Calculated properties

At the HSE level, Hf incorporated on the Al sublattice neighboring an Al vacancy defect (Hf_Al–Vac_Al) in corundum (alumina) (charge +1, spin 3/2, about C1 symmetry, nucleus: O with 4 Al at 1.87 to 1.99 Å, 4.85 Å from the atom with the most spin) (remark: the ground state is unsure) shows an a_iso(¹⁷O) of -10.1 MHz, an axial component of the ¹⁷O hyperfine tensor, (A∥ − A_iso)/2 of -8.03 MHz, an electric quadrupole interaction constant eQV_zz/h of O-17 of 3.15 MHz, a quadrupolar asymmetry parameter ηQ of 0.72, a site spin magnetisation (Voronoi-cell integration) of 0.137 electrons and a spin-up minus spin-down s occupation in the atom's PAW sphere of 0.005 electrons.
At the HSE level, C incorporated on the O sublattice neighboring Nb incorporated on the Zr sublattice (C_O–Nb_Zr) in baddeleyite (zirconia) (charge -2, spin 1/2, on the O site with 4 Zr at a mean 2.21 Å, about C1 symmetry, nucleus: O with 3 Zr at 2.13 to 2.17 Å and 1 Nb at 2.33 Å, 2.33 Å from the atom with the most spin) shows an a_iso(¹⁷O) of -3.04 MHz, an axial component of the ¹⁷O hyperfine tensor, (A∥ − A_iso)/2 of -1.96 MHz, an electric quadrupole interaction constant eQV_zz/h of O-17 of -0.75 MHz, a quadrupolar asymmetry parameter ηQ of 0.60, a site spin magnetisation (Voronoi-cell integration) of 0.015 electrons and a net p-electron spin within the atom's projector augmented-wave sphere of 0.002 electrons.
According to DD-PBE0 on HSE06 geometries, Si incorporated on the Hf sublattice neighboring Sn incorporated on the Hf sublattice (Si_Hf–Sn_Hf) in monoclinic hafnium oxide (charge +1, spin 1/2, about C1 symmetry, nucleus: O with 1 Si at 1.67 Å and 2 Hf at 2.21 to 2.76 Å, 2.14 Å from the atom with the most spin) has an a_iso(¹⁷O) of -62.0 MHz, an axial component of the ¹⁷O hyperfine tensor, (A∥ − A_iso)/2 of -56.1 MHz, an electric quadrupole interaction constant eQV_zz/h of O-17 of 5.73 MHz and a site spin magnetisation (Voronoi-cell integration) of 0.335 electrons.